First-principles data

r2SCAN gives Li$_{3}$RhO$_{3}$ (space group Cm, No. 8) a V/N of 8.8 Å³ per atom.